Formula; Symmetry; Functional; Calculated density [g cm⁻³]; Decomposition energy ΔEd (compound minus competing phases) [meV per atom]; Atomization energy per atom [eV atom⁻¹]; DOS at EF [per eV per atom]; experimental value
γ-Nb4N3; I4/mmm; r²SCAN; 8.25; 79; 6.85; 0.35; NbN0.75 (alloy, tetragonal, I4/mmm): density = 8.32 g/cm³ (300 K, 42.9 at.% N)